DFT results

Compound; Space group; Case; Functional; Remark; Result
silicon nitride wet-etch step in which two HF molecules cleave the Si-N bond of the model cluster Si(NHSiH₃)(OH)₂-NHSiH₃ in water; -; 1 M pre-complexed etchant, +3 explicit H2O, associative route; ωB97M-V/SMD//B3LYP-D4; "this method missed its lab check; ωB97M-V's Si-N barriers are far below those from measured etch rates"; "gas-phase electronic part of the Gibbs energy barrier at 25 °C -16.3 kJ/mol; continuum solvation part of the Gibbs energy barrier at 25 °C -12.9 kJ/mol; zero-point part of the Gibbs energy barrier at 25 °C 16.6 kJ/mol; thermal enthalpy part of the Gibbs energy barrier at 25 °C -0.7 kJ/mol; entropic (-TΔS) part of the Gibbs energy barrier at 25 °C 56.8 kJ/mol"
gaseous Hf(allyl)(NMe2)3⁺; -; doublet, cation of: (allyl)tris(dimethylamido)hafnium; ωB97X-D3(BJ); -; "smallest N-Hf-allyl angle 107 degrees; largest N-Hf-allyl angle 114 degrees"
an O vacancy with added H near the interface of amorphous ZrO2 on amorphous Al2O3; -; 0.1 Å into the amorphous Al2O3 from interface 1; HISS; "one site in one model; the defect moves or rebonds away from this site; includes a wider rearrangement of the stack; not checked against measurements"; binding energy (positive if bound) relative to a free H atom (charge +1 before and after) 2.30 eV
GaP; -; Ga-on-P antisite defect, N↑ − N↓ equivalent to 2 μB at q = 0 and 1 μB at q = -1; DD-r2SCAN; the spin is unsure; "mass-weighted displacement ΔQ between the charge states (0/-1) 2.17 amu^½ Å; largest displacement of an atom between the charge states (0/-1) 0.12 Å"
GaN (wurtzite), Zn content 16.7% and Si content 16.7% of cation sites; -; (0001) thin film, in-plane biaxial strain 0%, one Ga₃₂Zn₈Si₈N₄₈ quasirandom supercell, homogeneous ferroelectric switching along the path through the planar h-BN-like configuration; GGA-PBEsol; not checked against measurements; "switching barrier 532.8 meV per formula unit; energy of the reversed state relative to the start, with the dopants left in place 1.6 meV per formula unit; spontaneous polarization (half the charge switched along c) 136.9 μC/cm²"
reaction MoH2Cp2* → MoH2(cyclo[CCHCHCHCH])(Cp)* + H* on Mo(110) precovered with 10.3 CO per nm²; -; surface cell area 1.75 nm²; harmonic transition-state theory on rev-vdW-DF2; "this method missed its lab check on clean surfaces' barriers; the barrier may be far too high, as the path may not begin at the reactant's lowest pose; any barrier to entering the layer is left out; may be too fast, as any rise to the separated fragments isn't counted"; log10 of the reaction probability per collision from the gas (300 °C, if the layer doesn't block it) 0.0
cubic zinc-blende GaN with 8.33% of the cations substituted by Ca and 4.17% by Nb; -; cell and ions relaxed to zero stress, single Ga₄₂Ca₄Nb₂N₄₈ SQS cell; HSE06 on r2SCAN+rVV10 geometries; not checked against measurements; energy relative to the wurtzite phase 73.1 meV per formula unit
wurtzite GaN (0001) slab model (space group P63mc, 6 cation layers, no substrate); -; (2×2) cell, Cl⁻(ads) on the + face, H⁺(ads) on the − face, 2 of each per 35 Å²; r2SCAN+rVV10; not checked against measurements; "polar displacement in the film's middle as a share of the bulk's (along the bulk's direction) 86 %; polar displacement of the cations relative to the anions in the film's middle (in-plane magnitude) 0.000 Å; polar displacement of the cations relative to the anions in the film's middle (toward the positive face) 0.549 Å"
P at a subsurface interstitial site of Sc-terminated ScSi(010); -; a, b, c with c < a < b, 1.7 atoms of P per nm², most favourable site 2.15–4.3 Å beneath the surface; r2SCAN+rVV10 on rescaled rev-vdW-DF2 geometries; the same calculation in rev-vdW-DF2 missed its lab check on pure metals; "absorption energy (P taken from gaseous PH3 minus 3/2 H2, negative if exothermic) 1.17 eV; energy relative to P on the surface 3.18 eV"
RuAl; Pm-3m; Hf on Ru's site, rich limits set by the pure elements or spontaneous vacancies, ignoring other compounds; PBEsol on r2SCAN geometries; not checked against measurements; "solution energy (Ru-rich, Hf from bulk Hf) 0.39 eV; solution energy (Al-rich, Hf from bulk Hf) -0.86 eV"
α-cristobalite SiO₂(101) with a single-silanol surface concentration of 4.9 × 10¹⁴ cm⁻²; -; "reaction Si-O-H* + ZrCl4 → Si-O-ZrCl3* + HCl (next cycle's ligand exchange; following O-H* + SiCl4 → O-SiCl3* + HCl and then O-SiCl3* + H2O → O-SiCl2(OH)* + HCl and then O-SiCl2(OH)* + H2O → O-SiCl(OH)2* + HCl and then O-SiCl(OH)2* + H2O → O-Si(OH)3* + HCl; the grafted Si is bonded to one O of the surface), 1.63 nm² supercell"; r2SCAN+rVV10; this method missed its lab check on barriers; "activation barrier (from the adsorbed state) 0.87 eV; transition-state energy (relative to the separated reactants) -0.59 eV; reverse barrier (from the adsorbed products) 0.33 eV; overall barrier (largest rise from any state to a later one, desorption included) 0.91 eV"
monoclinic HfO₂; -; Cu-S pair (Cuᵢ–S_O), charge state +1, at the O site coordinated by 3 Hf at 2.04–2.14 Å; r²SCAN; -; "Bader charge of Hf (one atom 3.6 Å from the defect's centre) 2.61 e; Bader charge of Hf (one atom 4.0 Å from the defect's centre) 2.66 e; Bader charge of O (one atom 4.1 Å from the defect's centre) -1.34 e; Bader charge of O (one atom 4.2 Å from the defect's centre) -1.34 e; Bader charge of O (one atom 4.3 Å from the defect's centre) -1.33 e"
Co; Fm3̄m; interstitial He (Heᵢ) diffusion, ferromagnetic phase, highest saddle-point configuration of the 3D diffusion pathway, 6 Co in the first shell of He; RPBE; -; "shortest He-Co distance 1.77 Å; distance of He from the nearest ideal Co site 1.52 Å; length of He's hop 1.31 Å"
aqueous conversion of [Co(C9H6NO)(H2O)4]⁺ (octahedral, quartet, ligand bound by 1 phenolic O and 1 ring N) to [Co(C9H6NO)(H2O)3]⁺ (trigonal bipyramidal, quartet, ligand bound by 1 phenolic O and 1 ring N); -; "balanced by liquid water; ligand, in any protonation state: 8-hydroxyquinolinate"; r2SCAN-D4/SMD//B3LYP-D4 with no outer waters; not checked against measurements; standard Gibbs energy change at 25 °C 13.1 kJ/mol
Cs (single atom) / free-standing pristine 1L 1T-PtS₂; -; saddle-point geometry for through-sheet diffusion; r2SCAN+rVV10; -; deformation energy of the sheet 8.84 eV
m-O₂Zr; -; Ir substitutional on Zr, N↑ − N↓ equivalent to 1 μB at q = -4 and 0 μB at q = -5; HSE; "it has rearranged away from the named sites; one charge is never the lowest (negative U); the host also self-traps holes; such values missed their lab check"; emission width at 0 K (hole capture at charge -5) 0.47 eV
amorphous indium gallium oxide with an atomic In:Ga ratio of 2:1; -; "O atom (bonded to 3 In and 1 Ga; 3.89 Å from the defect) at an O vacancy holding one H (charge +1; as H on metal; the missing O was bonded to 2 In and 1 Ga; nearest metals In at 1.9 Å, Ga at 2.0 Å, In at 2.5 Å, In at 3.4 Å and In at 3.4 Å)"; r²SCAN; "not checked against measurements; a learned potential made the glass; without the cell's charged background, about 0.2 eV higher per unit of positive charge; with the core hole its sign may differ"; "initial-state O 1s binding-energy shift (relative to its element's mean in the defect-free film) 0.56 eV; initial-state O 1s binding-energy shift (relative to the same atom without the defect) 0.09 eV"
Zn on Si's site near the interface of amorphous SiO2 on amorphous InGaZnO4; -; 5.3 Å into the amorphous SiO2 from interface 1, at a site bonded to 4 O; r²SCAN; "one site in one model; shallow levels aren't counted"; "stable charge with the Fermi level at the VBM of amorphous InGaZnO4 0.00 e; stable charge with the Fermi level at the CBM of amorphous InGaZnO4 -1 e"
Y₂O₃(111) (bixbyite, fluorinated, bridging F at 3.1 nm⁻²); -; "C atom (in C5HF6O2; bonded to O and 2 C; one of 2 alike) of reacted hexafluoroacetylacetone (enol) (split into C5HF6O2 (on Y) and H (on O)), adsorption density 0.52 nm⁻²"; r2SCAN ΔSCF on r2SCAN+rVV10 geometries; "its lab check passed, but had no case like this; other products may be lower; less sure, as electrons probably drifted into a level that the hole pulls down"; core-level C 1s binding energy (from the vacuum level of the adsorbate-free surface, calibrated to one measured line) 292.49 eV
oxidation of the Si–H bond in SiH₂(OH)-H by peracetic acid in aqueous solution; -; explicit solvation by 3 extra waters, 1 molar etchant, oxidation in more than one elementary step; ωB97M-V/SMD//B3LYP-D4; this method missed its lab check; electronic energy of the product complex relative to the separated reactants -488.8 kJ/mol
nitrogen diffusion from below toward the Rh(100) surface; -; 10.4 N/nm² adlayer (6 per cell), initial state: weakest-bound atom at its most stable site up to 2.15 Å deep, final state: at its most stable surface site, others adsorbed throughout; BEEF-vdW on rescaled rev-vdW-DF2 geometries; "not checked against measurements; a whole plane shifted sideways, so it may depend on the slab's size; metastable, as a structure with one of the layer's atoms under the surface lies lower; a lower route may have been missed"; overall barrier (without zero-point energy) 0.40 eV
Ir(111) (clean surface); -; ordered monolayer of the sulfonic acid C18H38O3S (R-SO3H → RSO3* + ½ H2, R = octadecyl), coverage 3.93 molecules nm⁻², 1 per surface cell; r2SCAN+rVV10 on rev-vdW-DF2 geometries; "this kind of calculation missed its lab check; such changes were mostly too negative"; change in work function on coating -0.39 eV
gas-phase Ir(CH₂CHCH₂)(CO)₂ + CH₃OH → IrH(CH₂CHCH₂)(CH₃O)(CO)₂ oxidative addition transition state; -; reaction path with 2S+1 = 1; ωB97X-D3(BJ); -; "O-H distance (breaking bond) 1.41 Å; O-H Mayer bond order (breaking bond) 0.32; Ir-O distance (forming bond) 2.18 Å; Ir-O Mayer bond order (forming bond) 0.41; Ir-H distance (forming bond) 1.64 Å; Ir-H Mayer bond order (forming bond) 0.60"
gas-phase ligand exchange AlH(CH3)2 + Al(N(CH3)2)3 → Al(N(CH3)2)(CH3)2 + AlH(N(CH3)2)2; -; -; ωB97X-D3(BJ); -; "Al-H distance (reacting bond in the first reactant) 1.59 Å; Al-H Mayer bond order (reacting bond in the first reactant) 0.94; Hirshfeld charge on the Al in the first reactant 0.55 e; Al-N distance (reacting bond in the second reactant) 1.78 Å; Al-N Mayer bond order (reacting bond in the second reactant) 1.11; Hirshfeld charge on the Al in the second reactant 0.58 e"